Simulation summary

| Compound | Symmetry | Case | Theory | Remark | Specific surface energy [J/m²] |
|---|---|---|---|---|---|
| SrCu2Sb2 | P4/nmm | (100) surface, 6.8 Å film | DFT (r2SCAN) | - | 0.64 |
| NbZrP | Pnma | (001)-oriented surface, 12.4 Å film | DFT (PBEsol) | - | 2.28 |
| MoN | P6_3/mmc | (10-10)-oriented surface, 12.3 Å film | DFT (PBE) | doubtful: it includes the strain energy of another functional's geometry | 2.10 |
| HgCdSeTe | R3m | (11-20)-oriented surface, 4.5 Å film | PET-OMat-S (machine-learned potential) | - | 0.11 |
| BaSbCl | Cc | (010)-oriented surface, 5.3 Å film | PBEsol+D3(BJ) | doubtful: it includes the strain energy of another functional's geometry | 0.11 |
| Pd2CaSi2 | I4/mmm | (100)-oriented surface, 6.2 Å film | PET-OMAD-S (machine-learned potential) | - | 1.20 |
| Ge2BiSbTe5 | Cm | (010)-oriented surface, 12.1 Å film | DFT (PBEsol) | - | 0.22 |
| Al2In3P4Sb | Cm | (010)-oriented surface, 4.1 Å film | PET-OMat-S+D3(BJ) (machine-learned potential) | - | 0.68 |